low-cristobalite SiO2(101) (single-silanol coverage: 4.9 nm⁻²), band of the O-H stretch of weakly hydrogen-bonded OH bonded to Si (the higher in wavenumber of 2 such; 2 modes per cell) at the reacting site before the step O-SiMe3* + BCl3 → O-BCl2* + SiMe3Cl (earlier: SiMe3(NMe2) binds at O-H and loses NMe2 as HNMe2), supercell cross-section 1.6 nm²; r²SCAN+rVV10 (remark: such values missed their lab check in r2SCAN+rVV10); intensity-weighted ⟨ν̃_harm⟩: 3751 cm⁻¹; harmonic frequency of the deuterated isotopologue (D replacing H): 2732 cm⁻¹
bare Co(0001) surface, band of the Co-Mo stretch of Mo bonded to two Cl, four Co and O (mixed with the motion of the slab's own bonds; symmetric Co-O stretch of O bonded to two Co and Mo; one mode per cell) at the reacting site after the step MoO2Cl2 → MoOCl2* + O*, supercell cross-section 0.8 nm²; DFT-PBEsol (remark: such values missed their lab check in r2SCAN+rVV10; the product may have lower forms; less sure, as it couples to atoms that were held); harmonic frequency: 318 cm⁻¹
bare W(110) surface, band of the symmetric W-C stretch of C bonded to O and three W (one mode per cell) at the reacting site after the step Mo(CO)6 → Mo(CO)5* + CO*, supercell cross-section 1.1 nm²; r²SCAN+rVV10 (remark: such values missed their lab check in r2SCAN+rVV10; the product may have lower forms); harmonic frequency: 562 cm⁻¹
hydroxylated α-Al2O3(0001), with 15.3 bridging OH per nm², band of the O-H stretch of hydrogen-bonded OH bonded to two Al and Hf (the higher in wavenumber of 2 such; one mode per cell) at the reacting site after the step O-H* + Hf(OMe)4 → O-Hf(OMe)3* + MeOH, 1.4 nm² cell; DFT-PBEsol (remark: such values missed their lab check in r2SCAN+rVV10; the product may have lower forms); harmonic frequency: 3582 cm⁻¹
4H-silicon carbide, complex of O in an interstitial position and a C self-interstitial (O_i–C_i), 4H polytype, charge -1, Cs symmetry, local vibrational mode: the 2nd highest of 5 found about its light atoms; RPBE at r²SCAN's lattice; harmonic vibrational frequency: 1042 cm⁻¹
bare Mo(110), gain peak (mostly the C-H stretch of CH3 bonded to three Mo) in the infrared difference spectrum (after less before, reacting groups only, field normal to the surface, 20 cm-1 line width) of the step InMe3 → InMe2* + Me*, 1.1 nm² cell; r²SCAN+rVV10 (remark: such values missed their lab check in r2SCAN+rVV10; the product may have lower forms); harmonic frequency: 2650 cm⁻¹
bare Ru(0001) surface, band of the bend of CH bonded to two C and Ru (mixed with the C-C stretch of CH bonded to two C and Ru; the 4th highest in wavenumber of 6 such; 2 modes per cell) at the reacting site after the step RuCp2 → C10H9Ru* + H* (RuCp2 dissociates at a C-H bond of a ring), supercell cross-section 1.0 nm²; DFT-PBEsol (remark: such values missed their lab check in r2SCAN+rVV10; the product may have lower forms); intensity-weighted ⟨ν̃_harm⟩: 986 cm⁻¹
gallium(III) nitride (GaN), complex of Ga-site Li and Ga-site In (Li_Ga–In_Ga), charge -2, Cs symmetry, local vibrational mode: the 9th highest of 9, in a phonon gap; DFT (r2SCAN) (remark: its lab check passed, but had no case like this); harmonic vibrational frequency: 416 cm⁻¹; harmonic frequency with ⁶Li replacing ⁷Li at the defect's Li site: 424 cm⁻¹; mode wavenumber in the harmonic approximation (one N 2.02 Å from the defect's Li labelled as ¹⁵N rather than ¹⁴N): 412 cm⁻¹
a-InGaZnO4 (6.9 OH/nm²), band of the antisymmetric C-H stretch of CH3 bonded to Ga (4 modes per cell) at the reacting site before the step O-GaMe2* + H2O → O-GaMe(OH)* + CH4 (earlier: GaMe3 binds at O-H and loses Me as CH4), supercell cross-section 1.2 nm²; r²SCAN+rVV10 (remark: such values missed their lab check in r2SCAN+rVV10; one small patch, and a learned potential made the glass); intensity-weighted ⟨ν̃_harm⟩: 3102 cm⁻¹; band position with Morse anharmonic correction: 2973 cm⁻¹; harmonic frequency of the deuterated isotopologue (D replacing H): 2294 cm⁻¹
zircon-type ZrSiO4, complex of H in an interstitial position and Zr-site La (H_i–La_Zr), charge 0, C1 symmetry, local vibrational mode: the 4th highest of 4, a bend or wag of H across its bond to O, in a phonon gap; DFT (r2SCAN) (remark: its lab check passed, but had no case like this); harmonic vibrational frequency: 735 cm⁻¹; harmonic LVM frequency with one ¹⁶O located 0.99 Å from the defect H replaced by ¹⁸O: 729 cm⁻¹
ordered Hf0.5Zr0.5O2 (#7), complex of Hf-site Ti and O-site N (Ti_Hf–N_O), polar orthorhombic phase, Hf and Zr in alternate (001) planes, charge +1, at a 3-fold site of O, C1 symmetry, local vibrational mode: the only one, mainly a stretch of O-N; PBEsol at r²SCAN's lattice (remark: its lab check passed, but had no case like this; may lie within the host's longitudinal optical band); harmonic vibrational frequency: 843 cm⁻¹
bare Al(111) surface, band of the symmetric Ru-Al stretch of Al bonded to eight Al and Ru (mixed with the motion of the slab's own bonds; one mode per cell) at the reacting site after the step RuCp2 → Ru(C5H5)* + C5H5*, supercell cross-section 1.1 nm²; DFT-PBEsol (remark: such values missed their lab check in r2SCAN+rVV10; the product may have lower forms; less sure, as it couples to atoms that were held); harmonic frequency: 400 cm⁻¹
bare Ir(111) surface, band of the symmetric N-C stretch of CH3 bonded to N (4 modes per cell) at the reacting site after the step Ti(NMe2)4 → Ti(NMe2)3* + NMe2*, supercell cross-section 1.0 nm²; r²SCAN+rVV10 (remark: such values missed their lab check in r2SCAN+rVV10; the product may have lower forms); intensity-weighted ⟨ν̃_harm⟩: 951 cm⁻¹; harmonic frequency of the deuterated isotopologue (D replacing H): 828 cm⁻¹
Ge(100)-(2×1), with one SH and one H on each dimer, and every SH on the same side of the row, band of the rock of CH3 bonded to N (the 2nd highest in wavenumber of 3 such; 3 modes per cell) at the reacting site after the step S-H* + Hf(NMe2)4 → S-Hf(NMe2)3* + HNMe2, 1.3 nm² cell; rev-vdW-DF2 (remark: the product may have lower forms); intensity-weighted ⟨ν̃_harm⟩: 1113 cm⁻¹
(2×1)-reconstructed Si(100) surface with each dimer atom capped by a single H, band of the C-C stretch of CH3 bonded to C (mixed with the N-C stretch of CH3 bonded to N; N-C stretch of CH2 bonded to C and N; the 2nd highest in wavenumber of 3 such; one mode per cell) at the reacting site after the step Si-H* + Hf(NEtMe)4 → Si-Hf(NEtMe)3* + HNEtMe, supercell cross-section 1.2 nm²; DFT-PBEsol (remark: the product may have lower forms); harmonic frequency: 993 cm⁻¹
one-third dissociated H2S monolayer on zinc-blende ZnS(110) (one molecule per surface Zn, fragments SH and H), band of the S-H stretch of weakly hydrogen-bonded SH2 bonded to Zn (the lower in wavenumber of 2 such; one mode per cell) at the reacting site before the step S-H* + MoO2Cl2 → S-MoO2Cl* + HCl, supercell cross-section 1.2 nm²; DFT-PBEsol; harmonic frequency: 2158 cm⁻¹
beta-Ga2O3 (C2/m), Li on Ga's site next to Si on Ga's site, charge +1, at a 4-fold site of Ga, C1 symmetry, local vibrational mode: the highest of 3, mainly a stretch of O-Si; PBEsol at r²SCAN's lattice (remark: its lab check passed, but had no case like this); harmonic vibrational frequency: 951 cm⁻¹
gallium(III) arsenide (GaAs), complex of Ga-site Si and As-site S (Si_Ga–S_As), charge 0, C3v symmetry, local vibrational mode: the 3rd highest of 3; DFT (r2SCAN) (remark: may lie within the host's longitudinal optical band); harmonic vibrational frequency: 299 cm⁻¹; harmonic vibrational frequency (64-site supercell, single k-point): 302 cm⁻¹; harmonic frequency with the defect's ²⁸Si replaced by ³⁰Si: 295 cm⁻¹
AlN(10-10) passivated with one NH2 group on every outermost Al and one H atom on every outermost N, band of the rock of CH3 bonded to Si (mixed with the antisymmetric Si-C stretch of CH3 bonded to Si; the 3rd highest in wavenumber of 3 such; one mode per cell) at the reacting site after the step N-H* + SiMe3(NMe2) → N-SiMe3* + HNMe2, supercell cross-section 0.9 nm²; rev-vdW-DF2 (remark: the product may have lower forms); harmonic frequency: 652 cm⁻¹
C (Fd-3m), Ge on C's site next to interstitial C, charge +1, C1 but nearly Cs symmetry, local vibrational mode: the 2nd highest of 3 found about its light atoms; PBEsol at r²SCAN's lattice; harmonic vibrational frequency: 1649 cm⁻¹
hydroxylated hexagonal La2O3(0001) with 10.0 × 10¹⁴ OH per cm², band of the bend of OH bonded to three La (the highest in wavenumber of 3 such; one mode per cell) at the reacting site after the step O-HfCl3* + H2O → O-HfCl2(OH)* + HCl (earlier: HfCl4 binds at O-H and loses Cl as HCl), supercell cross-section 1.2 nm²; DFT-PBEsol (remark: such values missed their lab check in r2SCAN+rVV10; one of several forms of this termination; the product may have lower forms); harmonic frequency: 744 cm⁻¹
ferroelectric orthorhombic hafnia, complex of Hf-site Sc and O-site N (Sc_Hf–N_O), charge 0, at a 3-fold site of O, C1 symmetry, local vibrational mode: the only one, mainly a stretch of O-N; RPBE at r²SCAN's lattice (remark: its lab check passed, but had no case like this; may lie within the host's longitudinal optical band); harmonic vibrational frequency: 784 cm⁻¹
2H-WSe2 (P63/mmc), Cl on Se's site, 2H polytype, at the measured lattice, charge +1, C3v symmetry, local vibrational mode: the only one; DFT (r2SCAN) (remark: may lie within the host's longitudinal optical band); harmonic vibrational frequency: 317 cm⁻¹
bare Rh(111) surface, band of the O-H stretch of OH bonded to three Rh (one mode per cell) at the reacting site after the step H2O → OH* + H* (H2O dissociates at a bond to H), supercell cross-section 1.0 nm²; rev-vdW-DF2 (remark: such values missed their lab check in r2SCAN+rVV10; the product may have lower forms); harmonic frequency: 3602 cm⁻¹
aluminum arsenide (AlAs), complex of an As monovacancy and As-site C (V_As–C_As), charge +2, Cs symmetry, local vibrational mode: the 3rd highest of 8, mainly a stretch of Al-C; RPBE at r²SCAN's lattice (remark: the structure may be metastable in r2SCAN); harmonic vibrational frequency (64-site supercell, single k-point): 564 cm⁻¹
magnesia (MgO), complex of an O monovacancy and Mg-site B (V_O–B_Mg), charge +2, Cs symmetry, local vibrational mode: the highest of 4; DFT (r2SCAN) (remark: its lab check passed, but had no case like this); harmonic vibrational frequency: 1155 cm⁻¹; harmonic LVM frequency for ¹⁰B instead of ¹¹B at the defect B site: 1197 cm⁻¹; harmonic LVM frequency with one ¹⁶O located 1.40 Å from the defect B replaced by ¹⁸O: 1146 cm⁻¹
2H-molybdenum disulphide (#194), complex of S-site N and S-site C (N_S–C_S), 2H polytype, at the measured lattice, charge -1, C3v symmetry, local vibrational mode: the highest of 4, 2-fold degenerate; RPBE; harmonic vibrational frequency: 718 cm⁻¹